Relaxed structures from a DFT study of interstitial O near the interface of amorphous SiO2 on amorphous InGaZnO4

They can include metastable forms and reference structures, such as a clean host or a free molecule. Learned potentials proposed many of the starting structures, and made any amorphous part.

A periodic cell (Ga20In20O151Si35Zn20, charge -1, net moment 1 μB), relaxed in r2SCAN:
246
Lattice="11 0 0 0 11 0 0 0 26.3236" pbc="T T T"
O 6.837 4.585 0
Si 9.287 10.103 0.114
O 4.714 10.349 0.074
O 7.595 10.011 0.152
O 9.739 0.579 0.423
O 6.695 1.929 0.384
O 1.522 7.513 0.522
Zn 8.817 2.173 0.626
O 4.6 3.778 0.571
Zn 0.446 5.807 0.596
Ga 6.258 0.197 0.727
O 2.114 2.525 0.72
O 2.063 10.459 0.802
In 5.385 5.842 0.958
O 9.551 6.04 1.03
O 6.644 7.505 1.167
O 9.966 9.064 1.185
Ga 0.911 8.747 1.917
Zn 2.995 3.903 1.977
In 8.634 7.578 1.959
In 1.908 1.028 2.204
O 9.05 3.266 2.185
O 1.076 4.76 2.188
O 6.086 10.809 2.488
O 4.308 5.421 2.698
Zn 4.651 9.386 2.688
O 2.714 8.474 2.82
Ga 10.701 3.638 2.863
O 6.029 2.875 3.149
O 10.959 7.5 3.094
O 0.746 10.269 3.144
O 0.458 2.041 3.324
O 3.538 10.944 3.297
O 3.158 2.551 3.427
Zn 7.886 2.517 3.506
Zn 3.679 7.021 3.744
O 8.179 8.565 3.728
Ga 5.594 4.542 3.781
O 7.058 5.664 3.914
Zn 0.82 5.934 3.909
Zn 7.432 10.313 3.866
In 5.064 1.227 3.987
Ga 2.277 9.862 4.141
O 8.593 0.841 4.232
O 5.16 8.234 4.238
O 10.392 4.551 4.503
In 10.675 0.62 4.66
In 9.99 8.201 4.823
O 2.446 6.149 4.932
Zn 6.854 7.418 4.896
Ga 2.595 2.231 5.165
O 6.187 10.912 5.274
O 1.798 0.577 5.378
In 8.436 4.962 5.394
O 4.818 4.608 5.451
O 7.335 3.161 5.564
O 2.699 9.023 5.69
O 10.655 9.854 5.79
O 4.303 1.916 5.901
O 8.64 6.974 5.908
Zn 5.065 9.326 5.938
O 0.241 7.006 6.108
O 10.157 1.87 6.31
O 1.909 3.576 6.27
Zn 10.913 3.665 6.313
Ga 3.2 4.99 6.272
In 7.966 1.237 6.352
Ga 1.948 7.537 6.498
Ga 5.682 3.51 6.72
O 6.247 7.937 6.914
In 2.033 10.494 7.234
O 9.501 4.767 7.305
O 3.1 6.409 7.422
Ga 10.056 6.626 7.515
O 4.298 10.146 7.548
O 8.21 10.487 7.455
Ga 4.563 0.968 7.632
O 6.189 1.834 7.6
O 6.65 4.903 7.656
Zn 10.082 9.838 7.654
O 4.057 3.914 7.897
Ga 7.576 8.798 7.854
O 2.806 1.261 8.187
O 1.641 8.615 8.164
Zn 10.423 1.663 8.331
Zn 5.692 6.579 8.312
O 9.278 8.126 8.32
O 8.546 2.204 8.447
Ga 2.462 3.03 8.454
O 0.375 10.997 8.472
Ga 8.024 4.017 8.596
O 0.627 3.231 8.756
O 0.422 6.143 8.777
Ga 6.894 1.441 9.392
In 2.359 6.936 9.373
O 4.432 7.596 9.483
Ga 10.837 4.655 9.648
O 6.9 9.049 9.57
O 5.11 0.698 9.667
In 4.832 9.593 9.66
Zn 4.917 4.097 9.824
O 6.694 3.272 9.923
O 9.006 4.863 9.945
Zn 1.001 9.623 9.949
O 3.222 3.016 10.243
O 6.349 6.045 10.433
O 3.543 5.544 10.585
O 2.941 10.088 10.675
O 7.747 0.659 10.839
In 8.441 9.577 10.843
O 10.396 10.29 10.861
In 3.246 1.095 10.955
O 1.454 7.968 11.038
Ga 7.991 5.813 11.23
O 0.599 4.932 11.317
Ga 4.86 6.704 11.297
O 9.839 2.482 11.412
Zn 2.433 4.238 11.517
O 9.032 7.262 11.667
Ga 10.676 0.873 11.79
In 7.806 2.637 11.784
O 1.362 1.621 11.919
O 4.872 8.463 12.036
In 0.201 6.86 12.293
O 5.797 2.484 12.361
Zn 10.629 3.8 12.605
O 7.687 4.61 12.605
In 2.823 8.852 12.601
O 7.66 9.443 12.781
O 3.698 1.097 13.046
O 4.636 5.71 13.093
O 2.246 6.844 13.332
O 10.086 0.039 13.419
Si 5.2 1.513 13.548
O 2.525 4.158 13.458
Ga 5.829 9.198 13.524
O 1.547 10.169 13.499
Zn 8.041 0.155 13.607
O 10.296 5.46 13.635
Zn 8.614 7.909 13.567
O 10.528 8.379 13.603
O 6.032 0.112 13.675
In 1.984 2.031 13.935
In 6.022 4.207 13.892
Si 3.17 5.622 13.881
O 8.293 2.031 13.968
Si 0.066 9.85 13.986
O 10.925 2.652 14.144
O 6.721 7.797 14.43
O 4.134 9.22 14.496
O 5.173 2.521 14.79
Si 9.526 2.471 14.947
Si 9.78 5.393 15.161
O 8.678 6.59 15.38
O 9.131 3.952 15.515
O 6.348 5.321 15.537
O 3.39 5.721 15.486
Si 7.033 6.736 15.627
O 0.078 9.917 15.657
O 9.606 9.705 15.801
O 2.129 2.027 15.917
Si 4.035 9.729 16.043
O 0.032 5.664 16.132
O 9.737 1.424 16.169
O 5.252 10.757 16.289
O 2.688 10.507 16.475
O 7.703 10.9 16.726
Si 9.289 0.002 16.779
Si 3.55 5.218 17.017
Si 2.425 1.005 17.09
O 4.277 3.802 17.051
O 6.693 7.409 17.063
O 4.267 8.521 17.082
Si 6.296 0.332 17.353
O 6.201 1.933 17.459
Si 0.523 5.544 17.648
O 2.07 5.092 17.683
Si 5.289 7.552 17.867
O 3.699 1.455 18.014
Si 4.823 2.619 17.964
O 4.463 6.173 17.964
O 1.204 0.973 18.145
O 9.903 10.743 18.236
O 0.395 7.021 18.312
O 10.575 4.526 18.485
O 6.174 10.698 18.835
Si 10.912 0.728 19.038
O 10.042 2.07 19.292
O 5.714 8.146 19.324
O 5.195 3.171 19.441
O 2.452 8.064 19.653
Si 10.314 3.578 19.767
Si 0.969 7.41 19.756
Si 5.714 9.652 19.958
O 0.351 0.087 20.446
O 4.178 9.92 20.404
O 3.057 4.241 20.486
O 0.003 8.478 20.491
O 0.628 3.517 20.701
Si 4.618 3.935 20.712
O 9.072 4.114 20.679
O 1.082 6.074 20.654
O 5.311 5.386 20.925
Si 3.192 8.763 20.922
Si 1.66 4.656 21.147
Si 0.515 9.767 21.344
O 6.596 9.815 21.294
O 3.95 7.606 21.77
O 2.047 9.489 21.799
O 4.843 3.039 22.04
Si 4.976 6.414 22.128
Si 8.748 3.989 22.262
O 7.444 3.072 22.498
O 6.401 7.036 22.513
O 1.823 4.764 22.741
O 10.686 9.95 22.69
O 8.836 8.088 22.845
Si 6.628 10.401 22.824
O 5.966 0.876 22.887
Si 6.016 2.475 22.998
O 10.073 3.439 23.007
O 8.476 5.45 22.958
Si 7.815 6.912 23.243
O 8.205 10.636 23.16
O 4.323 5.545 23.354
Si 9.339 9.528 23.43
Si 2.864 5.074 23.926
O 5.955 9.41 23.881
O 5.723 2.945 24.519
Si 10.512 3.458 24.576
O 2.332 6.369 24.749
O 0.685 2.37 24.804
O 2.919 3.702 24.791
O 7.586 6.944 24.855
O 9.667 9.446 24.998
O 2.939 0.938 25.109
O 2.811 9.106 25.078
O 10.861 4.948 25.167
O 9.086 3.189 25.34
Si 2.19 2.377 25.431
In 8.681 5.287 25.693
Si 2.73 7.603 25.727
In 6.165 8.479 25.668
Si 3.12 10.5 25.899
Si 5.906 3.248 26.099
O 4.284 7.308 26.2

A periodic cell (Ga20In20O151Si35Zn20, charge +2), relaxed in HSE06:
246
Lattice="11 0 0 0 11 0 0 0 26.3236" pbc="T T T"
O 6.838 4.557 0.045
Si 9.242 10.129 0.116
O 7.552 10.002 0.231
O 6.628 1.921 0.411
O 4.53 10.364 0.378
O 9.687 0.588 0.484
Zn 8.757 2.189 0.636
O 4.576 3.819 0.555
Zn 0.441 5.838 0.566
O 1.536 7.513 0.551
Ga 6.206 0.19 0.746
O 2.022 2.573 0.708
O 1.837 10.451 0.787
In 5.398 5.834 0.926
O 9.558 6.034 1.109
O 6.772 7.407 1.143
O 9.951 9.083 1.17
Ga 0.814 8.887 1.842
Zn 2.944 3.968 1.89
In 8.705 7.609 2.047
In 1.697 1.107 2.14
O 9.047 3.2 2.256
O 1.015 4.846 2.255
Zn 4.411 9.572 2.431
O 6.035 10.968 2.546
O 4.294 5.516 2.669
O 2.442 8.594 2.845
Ga 10.619 3.769 2.937
O 0.586 10.452 3.145
O 3.346 0.066 3.169
O 6.007 3.043 3.182
O 10.742 7.642 3.183
O 3.115 2.652 3.322
O 0.492 2.23 3.516
Zn 7.83 2.632 3.602
Zn 3.483 7.105 3.563
In 4.886 1.392 3.746
Ga 5.53 4.677 3.814
O 8.077 8.664 3.813
Zn 0.681 6.081 3.896
O 4.958 8.361 3.917
O 7.034 5.77 4.024
Zn 7.217 10.423 4.027
Ga 2.131 10.013 4.138
O 8.459 0.901 4.372
O 10.187 4.746 4.534
Zn 6.585 7.559 4.611
In 10.598 0.7 4.665
O 2.337 6.305 4.912
Ga 2.435 2.362 5.011
In 9.877 8.346 4.95
O 5.652 0.007 5.283
O 1.825 0.656 5.377
O 4.785 4.847 5.486
O 7.285 3.273 5.635
In 8.236 5.204 5.639
O 4.282 2.23 5.695
O 2.646 9.127 5.668
Zn 4.748 9.228 5.753
O 10.779 9.944 5.812
O 1.825 3.712 6.117
Zn 10.841 3.829 6.209
Ga 3.091 5.081 6.183
O 0.187 7.134 6.195
O 10.19 1.987 6.298
O 8.58 7.268 6.288
In 8.046 1.412 6.441
Ga 1.919 7.637 6.493
O 6.052 7.933 6.593
Ga 5.564 3.569 6.682
Ga 4.66 0.812 6.876
O 8.204 10.356 6.96
In 1.989 10.587 7.27
O 9.477 4.909 7.361
O 3.127 6.495 7.382
Ga 7.569 8.673 7.479
O 4.277 10.118 7.512
O 6.093 1.748 7.58
O 6.617 4.977 7.601
Zn 10.029 10.007 7.634
Ga 10.103 6.756 7.655
O 4.031 4.004 7.894
Zn 5.289 6.638 7.893
O 3.041 1.274 7.955
O 1.672 8.67 8.207
Zn 10.479 1.816 8.296
O 8.534 2.293 8.36
O 0.348 0.1 8.511
Ga 2.591 2.936 8.496
O 9.362 8.293 8.51
Ga 7.98 4.085 8.573
O 0.75 3.264 8.784
O 0.43 6.168 8.873
O 6.905 9.05 9.19
Ga 6.714 1.472 9.322
In 2.358 6.97 9.418
O 4.45 7.545 9.468
In 4.803 9.546 9.475
Ga 10.88 4.636 9.701
Zn 4.909 4.2 9.803
O 6.638 3.284 9.851
O 9.015 4.723 10.003
Zn 1.041 9.595 10.009
O 5.295 0.446 10.205
O 3.292 2.902 10.277
In 8.625 8.977 10.447
O 7.913 0.776 10.547
O 3.515 5.527 10.572
O 6.355 5.953 10.623
O 2.922 10.036 10.686
O 10.369 10.148 10.89
In 3.31 1.002 11.072
O 1.455 7.914 11.154
Ga 8.01 5.702 11.303
Ga 4.845 6.653 11.341
O 0.624 4.865 11.374
O 9.941 2.416 11.496
Zn 2.474 4.174 11.518
In 7.915 2.664 11.592
O 9.142 7.126 11.585
Ga 10.718 0.771 11.662
Zn 6.663 10.89 11.672
O 1.406 1.394 12.024
O 4.706 8.316 12.167
O 7.372 9.151 12.152
O 6.026 2.251 12.349
In 0.248 6.776 12.421
Zn 10.721 3.732 12.714
O 7.774 4.461 12.651
In 2.738 8.788 12.765
O 3.783 1.162 13.131
O 4.625 5.563 13.095
Zn 8.522 8.084 13.326
O 2.238 6.74 13.442
O 10.16 0.109 13.493
O 2.524 4.062 13.459
O 6.005 10.918 13.515
Si 5.34 1.416 13.579
Ga 5.759 9.028 13.587
O 10.287 5.408 13.689
O 10.383 8.364 13.652
O 1.424 9.999 13.834
O 8.802 0.36 13.898
In 6.092 4.184 13.927
Si 3.187 5.504 13.933
In 2.076 1.98 14.043
O 8.632 1.738 14.065
O 0.08 2.646 14.285
Si 10.927 9.735 14.282
O 6.953 7.885 14.46
O 4.151 9.126 14.602
O 5.468 2.428 14.797
Si 9.766 2.427 15.171
Si 9.826 5.334 15.241
O 6.405 5.417 15.448
O 9.121 3.864 15.486
O 3.476 5.546 15.511
O 8.791 6.525 15.572
Si 7.176 6.765 15.675
O 10.357 9.896 15.767
O 2.254 1.96 16.009
O 0.135 5.455 16.153
Si 4.164 9.661 16.155
O 5.48 10.597 16.294
O 9.932 1.405 16.367
O 2.838 10.474 16.552
O 7.982 10.721 16.754
Si 9.572 10.874 16.808
O 4.479 3.687 17.066
Si 3.68 5.073 17.055
O 6.758 7.413 17.082
Si 2.579 0.956 17.197
O 4.336 8.451 17.188
Si 6.549 0.162 17.368
O 6.39 1.767 17.5
O 2.194 4.95 17.699
Si 0.645 5.405 17.679
Si 5.373 7.465 17.93
Si 5.03 2.507 18.004
O 4.582 6.067 17.961
O 3.883 1.374 18.066
O 1.373 0.907 18.256
O 0.497 6.904 18.285
O 10.127 10.59 18.278
O 10.693 4.389 18.503
O 6.367 10.52 18.837
Si 0.059 0.624 19.114
O 10.157 1.946 19.322
O 5.808 8.02 19.393
O 5.346 3.114 19.468
O 2.51 7.999 19.632
Si 1.038 7.329 19.74
Si 10.405 3.458 19.793
Si 5.801 9.548 19.982
O 4.249 9.834 20.344
O 0.447 0.003 20.535
O 3.136 4.156 20.485
O 0.083 8.389 20.5
O 9.125 3.983 20.647
O 1.16 5.981 20.608
Si 4.697 3.863 20.72
O 0.699 3.435 20.756
Si 3.261 8.691 20.892
O 5.384 5.311 20.97
Si 1.739 4.585 21.145
Si 0.601 9.656 21.387
O 6.597 9.745 21.364
O 4.002 7.533 21.748
O 2.138 9.392 21.812
O 4.875 2.968 22.05
Si 5.023 6.359 22.14
Si 8.771 3.94 22.221
O 7.469 3.042 22.513
O 6.413 7.029 22.568
O 1.887 4.772 22.736
O 10.783 9.822 22.749
O 8.509 5.431 22.822
O 6.015 0.844 22.948
O 8.861 8.064 22.852
Si 6.685 10.381 22.86
Si 6.052 2.442 23.012
O 10.072 3.422 23.024
O 8.276 10.62 23.105
Si 7.87 6.855 23.192
O 4.371 5.517 23.39
Si 9.379 9.498 23.417
Si 2.909 5.048 23.931
O 6.04 9.459 24.011
O 5.736 2.941 24.525
Si 10.491 3.459 24.582
O 0.652 2.358 24.805
O 2.918 3.662 24.785
O 2.402 6.316 24.824
O 7.669 6.85 24.821
O 9.596 9.461 25.015
O 2.812 9.096 25.137
O 2.9 0.918 25.191
O 10.839 4.944 25.192
Si 2.151 2.374 25.416
O 9.077 3.205 25.375
In 6.345 8.361 25.646
In 8.692 5.272 25.773
Si 2.759 7.585 25.765
Si 3.008 10.484 25.973
Si 5.882 3.249 26.094
O 4.324 7.35 26.267

A periodic cell (Ga20In20O151Si35Zn20, charge +2, net moment 2 μB), relaxed in HSE06:
246
Lattice="11 0 0 0 11 0 0 0 26.3236" pbc="T T T"
O 6.855 4.548 0.038
Si 9.254 10.12 0.122
O 7.566 9.994 0.229
O 6.642 1.907 0.391
O 4.529 10.355 0.364
O 9.707 0.579 0.48
O 4.591 3.805 0.533
O 1.55 7.497 0.536
Zn 8.767 2.176 0.613
Zn 0.452 5.829 0.563
Ga 6.207 0.177 0.728
O 2.02 2.563 0.69
O 1.834 10.439 0.766
In 5.403 5.821 0.914
O 9.571 6.019 1.108
O 6.791 7.381 1.116
O 9.956 9.071 1.173
Ga 0.812 8.88 1.829
Zn 2.936 3.965 1.871
In 8.707 7.592 2.041
In 1.68 1.098 2.121
O 9.046 3.187 2.235
O 1.007 4.834 2.251
Zn 4.394 9.57 2.417
O 6.02 10.968 2.525
O 4.27 5.509 2.64
O 2.422 8.59 2.837
Ga 10.61 3.76 2.932
O 0.569 10.455 3.123
O 3.325 0.057 3.153
O 5.989 3.048 3.154
O 10.728 7.625 3.174
O 3.088 2.641 3.29
O 0.489 2.227 3.525
Zn 3.458 7.096 3.55
Zn 7.811 2.63 3.571
In 4.862 1.398 3.709
Ga 5.509 4.68 3.793
O 8.055 8.668 3.782
Zn 0.657 6.069 3.896
O 4.942 8.347 3.886
O 7.013 5.773 3.984
Zn 7.198 10.427 4.01
Ga 2.105 10.015 4.134
O 8.436 0.908 4.351
O 10.165 4.729 4.531
Zn 6.575 7.561 4.598
In 10.575 0.693 4.657
O 2.315 6.291 4.9
In 9.848 8.335 4.928
Ga 2.386 2.354 4.976
O 5.617 0.013 5.241
O 1.804 0.64 5.366
O 4.758 4.863 5.459
O 4.249 2.251 5.644
O 7.26 3.289 5.609
In 8.221 5.208 5.601
O 2.611 9.106 5.65
Zn 4.712 9.228 5.706
O 10.745 9.929 5.784
O 1.795 3.697 6.117
Zn 10.806 3.819 6.225
Ga 3.066 5.073 6.176
O 0.149 7.097 6.173
O 8.534 7.264 6.234
O 10.154 1.981 6.287
In 8.018 1.425 6.421
Ga 1.877 7.625 6.479
Ga 5.534 3.579 6.646
O 6.011 7.943 6.572
Ga 4.608 0.827 6.811
O 8.164 10.362 6.923
In 1.969 10.569 7.292
O 9.428 4.93 7.365
O 3.086 6.487 7.38
O 4.237 10.133 7.444
O 6.047 1.756 7.521
Ga 7.521 8.686 7.454
O 6.566 5.002 7.566
Ga 10.069 6.763 7.642
Zn 9.988 10.007 7.601
O 3 1.297 7.897
O 3.979 4.003 7.852
Zn 5.235 6.64 7.859
O 1.588 8.636 8.166
Zn 10.415 1.799 8.304
O 8.488 2.338 8.335
Ga 2.506 2.948 8.421
O 0.297 0.098 8.47
Ga 7.927 4.121 8.532
O 9.287 8.287 8.463
O 0.668 3.287 8.742
O 0.362 6.2 8.916
O 6.85 9.079 9.165
Ga 6.603 1.477 9.271
In 2.313 7.015 9.428
In 4.737 9.57 9.404
O 4.42 7.548 9.453
Ga 10.826 4.645 9.701
O 6.529 3.308 9.777
Zn 4.784 4.176 9.762
O 8.95 4.664 10.034
Zn 0.969 9.616 10.029
O 5.226 0.471 10.175
O 3.169 2.912 10.227
O 2.847 10.108 10.329
In 8.571 8.99 10.407
O 7.845 0.801 10.454
O 3.466 5.525 10.569
O 6.36 6.017 10.645
O 10.286 10.126 10.849
In 3.169 0.987 10.972
O 1.494 7.933 11.23
Ga 7.994 5.745 11.336
Ga 4.805 6.675 11.286
In 7.88 2.741 11.406
O 0.538 4.835 11.398
Zn 2.403 4.169 11.52
O 9.142 7.158 11.577
Zn 6.608 10.923 11.605
O 9.832 2.32 11.699
Ga 10.587 0.639 11.906
O 1.322 1.317 12.041
O 7.321 9.181 12.141
O 4.627 8.305 12.18
O 6.072 2.259 12.326
In 0.212 6.772 12.42
O 7.782 4.452 12.635
Zn 10.592 3.728 12.757
O 3.748 1.189 13.004
In 2.728 8.624 13.02
O 4.586 5.516 13.079
Zn 8.6 8.249 13.306
Si 5.281 1.434 13.489
O 2.495 3.98 13.463
O 2.186 6.629 13.51
Ga 5.793 9.003 13.525
O 5.917 10.919 13.452
O 10.082 10.951 13.531
O 10.453 8.313 13.722
O 10.274 5.398 13.756
In 6.073 4.191 13.879
Si 3.172 5.404 13.944
O 1.498 9.959 13.936
In 2.03 1.853 13.997
O 0.025 2.604 14.325
Si 10.925 9.783 14.26
O 7.029 7.896 14.423
O 7.991 0.867 14.503
O 8.329 2.018 14.513
O 5.396 2.425 14.731
O 4.246 9.038 14.66
Si 9.934 5.455 15.334
O 6.537 5.407 15.386
Si 9.994 2.568 15.499
O 3.53 5.485 15.509
Si 7.243 6.788 15.647
O 8.866 6.599 15.677
O 9.339 3.973 15.807
O 10.467 9.882 15.828
O 2.19 1.929 15.982
O 0.294 5.609 16.163
Si 4.251 9.639 16.186
O 5.592 10.544 16.311
O 9.984 1.39 16.515
O 2.933 10.49 16.509
O 8.082 10.69 16.826
Si 9.681 10.8 16.883
O 6.766 7.44 17.037
O 4.565 3.683 17.059
Si 3.753 5.061 17.06
Si 2.619 0.947 17.167
O 4.356 8.475 17.277
Si 6.629 0.131 17.403
O 6.455 1.741 17.49
O 2.278 4.963 17.734
Si 0.744 5.461 17.706
Si 5.425 7.469 17.943
O 3.929 1.385 18.015
Si 5.096 2.495 17.993
O 4.657 6.06 17.955
O 1.448 0.861 18.265
O 0.563 6.938 18.341
O 10.212 10.546 18.367
O 10.781 4.399 18.471
O 6.426 10.52 18.876
Si 0.149 0.614 19.157
O 10.252 1.949 19.31
O 5.894 8.005 19.404
O 5.398 3.095 19.462
O 2.571 8.02 19.678
Si 10.479 3.47 19.77
Si 1.1 7.357 19.795
Si 5.878 9.525 20.012
O 4.333 9.82 20.392
O 3.193 4.171 20.465
O 0.546 0.037 20.593
O 9.184 3.982 20.608
O 1.216 5.997 20.644
O 0.153 8.421 20.556
O 0.762 3.45 20.741
Si 4.749 3.856 20.712
Si 3.329 8.694 20.942
O 5.443 5.298 20.98
Si 1.803 4.592 21.144
Si 0.681 9.683 21.443
O 6.691 9.724 21.38
O 4.05 7.512 21.778
O 2.217 9.408 21.867
O 4.906 2.951 22.037
Si 8.814 3.95 22.182
Si 5.079 6.34 22.157
O 7.502 3.063 22.47
O 6.463 7.031 22.569
O 1.952 4.748 22.733
O 8.565 5.449 22.761
O 8.914 8.078 22.842
O 10.848 9.843 22.795
O 6.076 0.845 22.924
Si 6.75 10.384 22.868
Si 6.098 2.443 22.991
O 10.102 3.425 22.999
O 8.337 10.635 23.123
Si 7.929 6.86 23.174
O 4.43 5.495 23.406
Si 9.432 9.502 23.432
Si 2.961 5.029 23.937
O 6.09 9.469 24.014
O 5.783 2.941 24.504
Si 10.51 3.454 24.561
O 0.671 2.353 24.776
O 2.952 3.64 24.782
O 2.437 6.297 24.815
O 7.726 6.838 24.802
O 9.62 9.44 25.029
O 2.821 9.081 25.122
O 2.906 0.903 25.173
O 10.855 4.935 25.182
O 9.094 3.191 25.348
Si 2.163 2.359 25.401
In 6.381 8.341 25.629
In 8.711 5.255 25.775
Si 2.777 7.572 25.755
Si 3.01 10.47 25.959
Si 5.902 3.24 26.078
O 4.344 7.346 26.254

A periodic cell (Ga20In20O151Si35Zn20, charge +1, net moment 1 μB), relaxed in HSE06:
246
Lattice="11 0 0 0 11 0 0 0 26.3236" pbc="T T T"
O 6.849 4.546 0.037
Si 9.259 10.114 0.113
O 7.569 9.985 0.213
O 6.642 1.902 0.393
O 4.544 10.348 0.358
O 9.697 0.578 0.465
O 4.59 3.798 0.546
O 1.55 7.496 0.543
Zn 8.768 2.179 0.63
Zn 0.45 5.828 0.573
Ga 6.218 0.17 0.731
O 2.034 2.557 0.702
O 1.85 10.441 0.777
In 5.401 5.815 0.925
O 9.566 6.032 1.097
O 6.78 7.384 1.119
O 9.96 9.073 1.171
Zn 2.936 3.959 1.9
Ga 0.824 8.866 1.859
In 8.704 7.599 2.039
In 1.7 1.09 2.141
O 9.031 3.215 2.232
O 1.014 4.829 2.248
Zn 4.418 9.555 2.442
O 6.042 10.954 2.527
O 4.287 5.499 2.657
O 2.462 8.585 2.841
Ga 10.613 3.752 2.928
O 0.596 10.43 3.136
O 3.355 0.05 3.164
O 6.006 3.043 3.154
O 10.757 7.618 3.165
O 3.091 2.628 3.317
O 0.456 2.195 3.471
Zn 7.83 2.629 3.594
Zn 3.491 7.095 3.575
In 4.891 1.389 3.715
Ga 5.538 4.675 3.806
O 8.076 8.668 3.778
Zn 0.679 6.057 3.915
O 4.983 8.335 3.91
O 7.043 5.764 3.99
Zn 7.224 10.426 4.026
Ga 2.132 10.012 4.151
O 8.459 0.907 4.363
O 10.195 4.72 4.527
Zn 6.618 7.548 4.639
In 10.603 0.693 4.673
O 2.341 6.287 4.907
In 9.872 8.329 4.923
Ga 2.461 2.343 5.034
O 5.653 0.009 5.25
O 1.827 0.641 5.373
O 4.795 4.863 5.473
O 7.288 3.279 5.613
In 8.251 5.194 5.615
O 4.312 2.252 5.652
O 2.646 9.105 5.661
Zn 4.744 9.222 5.727
O 10.766 9.921 5.777
O 1.835 3.709 6.111
Zn 10.848 3.825 6.237
Ga 3.105 5.083 6.195
O 0.172 7.092 6.165
O 8.548 7.256 6.204
O 10.183 1.991 6.29
In 8.054 1.422 6.444
Ga 1.897 7.628 6.492
O 6.04 7.936 6.6
Ga 5.576 3.587 6.675
Ga 4.668 0.834 6.836
O 8.201 10.357 6.926
In 2.029 10.573 7.333
O 9.475 4.922 7.354
O 3.116 6.499 7.388
Ga 7.559 8.683 7.467
O 4.277 10.141 7.453
O 6.095 1.762 7.563
O 6.617 4.989 7.587
Ga 10.101 6.752 7.648
Zn 10.033 9.993 7.61
O 3.043 1.329 7.862
O 4.028 4.02 7.868
Zn 5.271 6.649 7.913
O 1.596 8.634 8.159
Zn 10.46 1.814 8.319
O 0.333 0.114 8.447
O 8.529 2.32 8.356
Ga 2.565 2.961 8.459
O 9.303 8.273 8.452
Ga 7.96 4.099 8.578
O 0.72 3.3 8.742
O 0.404 6.199 8.905
O 6.878 9.079 9.168
Ga 6.665 1.485 9.332
In 2.334 7.027 9.444
In 4.778 9.583 9.423
O 4.428 7.57 9.471
Ga 10.857 4.648 9.707
O 6.601 3.305 9.839
Zn 4.862 4.199 9.806
O 8.988 4.747 10.003
Zn 0.996 9.622 10.05
O 5.267 0.472 10.192
O 3.24 2.917 10.24
O 2.86 10.165 10.233
In 8.575 9.007 10.431
O 7.879 0.79 10.537
O 3.475 5.532 10.571
O 6.324 6.001 10.608
O 10.293 10.152 10.78
In 3.219 0.992 11.01
O 1.512 7.958 11.239
Ga 7.976 5.751 11.301
Ga 4.797 6.66 11.332
O 0.587 4.866 11.384
O 9.908 2.403 11.536
Zn 2.44 4.16 11.526
In 7.903 2.693 11.581
O 9.12 7.168 11.563
Zn 6.63 10.936 11.694
Ga 10.596 0.693 11.813
O 1.338 1.335 11.987
O 4.599 8.287 12.214
O 7.306 9.164 12.157
O 6.037 2.218 12.345
In 0.202 6.787 12.4
O 7.732 4.501 12.622
Zn 10.674 3.735 12.735
O 3.717 1.24 13.037
O 4.591 5.496 13.095
In 2.712 8.604 13.097
Zn 8.575 8.235 13.33
O 10.108 0 13.426
O 5.768 10.851 13.45
Si 5.263 1.409 13.537
O 2.482 3.979 13.463
O 2.18 6.614 13.519
Ga 5.753 8.98 13.565
O 10.271 5.42 13.719
O 10.445 8.353 13.655
In 6.098 4.156 13.938
O 1.49 9.992 13.929
In 1.961 1.845 13.998
Si 3.169 5.388 13.951
O 8.403 2.192 14.229
Si 10.899 9.832 14.192
O 7.947 0.961 14.303
O 0.007 2.634 14.3
O 6.999 7.894 14.447
O 4.194 8.974 14.717
O 5.389 2.408 14.771
Si 9.741 2.525 15.268
Si 9.914 5.435 15.3
O 6.502 5.414 15.423
O 3.521 5.473 15.518
O 8.858 6.608 15.638
O 9.288 3.993 15.734
Si 7.236 6.783 15.666
O 10.393 9.913 15.738
O 2.27 1.906 15.959
O 0.27 5.608 16.143
Si 4.198 9.612 16.228
O 5.514 10.55 16.316
O 9.845 1.421 16.39
O 2.871 10.439 16.58
O 8.01 10.619 16.816
Si 9.595 10.851 16.774
O 4.539 3.664 17.08
Si 3.734 5.044 17.067
O 6.767 7.423 17.069
Si 2.604 0.939 17.173
O 4.35 8.459 17.325
Si 6.589 0.112 17.385
O 6.431 1.723 17.506
O 2.253 4.953 17.731
Si 0.715 5.446 17.679
O 3.909 1.36 18.046
Si 5.073 2.471 18.004
O 4.643 6.038 17.969
Si 5.421 7.444 17.966
O 1.411 0.931 18.25
O 0.551 6.923 18.327
O 10.177 10.59 18.251
O 10.749 4.413 18.476
O 6.378 10.501 18.866
Si 0.088 0.628 19.086
O 10.191 1.956 19.297
O 5.879 7.979 19.435
O 5.378 3.082 19.475
O 2.548 7.999 19.679
Si 10.443 3.47 19.756
Si 1.077 7.335 19.781
Si 5.852 9.513 20.009
O 4.308 9.807 20.397
O 0.475 0.012 20.517
O 3.163 4.147 20.473
O 0.118 8.395 20.536
O 9.161 3.989 20.619
O 1.193 5.987 20.65
O 0.725 3.439 20.736
Si 4.723 3.848 20.713
Si 3.294 8.691 20.939
O 5.402 5.301 20.974
Si 1.771 4.575 21.142
Si 0.632 9.682 21.392
O 6.665 9.727 21.381
O 4.013 7.518 21.797
O 2.168 9.422 21.834
O 4.894 2.958 22.048
Si 8.801 3.944 22.191
Si 5.047 6.342 22.154
O 7.492 3.052 22.486
O 6.439 7.02 22.567
O 1.926 4.732 22.735
O 10.805 9.854 22.749
O 8.545 5.44 22.783
O 8.888 8.073 22.844
O 6.05 0.843 22.934
Si 6.718 10.378 22.87
Si 6.082 2.441 22.999
O 10.092 3.422 23.01
O 8.302 10.627 23.142
Si 7.903 6.855 23.179
O 4.406 5.493 23.404
Si 9.411 9.501 23.424
Si 2.937 5.028 23.935
O 6.054 9.458 24.01
O 5.769 2.937 24.513
Si 10.505 3.453 24.571
O 0.669 2.354 24.791
O 2.941 3.647 24.791
O 2.417 6.304 24.807
O 7.701 6.84 24.806
O 9.635 9.439 25.017
O 2.821 9.081 25.128
O 2.91 0.904 25.178
O 10.85 4.936 25.186
Si 2.164 2.359 25.414
O 9.091 3.191 25.359
In 6.355 8.341 25.634
In 8.704 5.257 25.773
Si 2.77 7.57 25.756
Si 3.019 10.47 25.966
Si 5.898 3.235 26.087
O 4.336 7.33 26.249
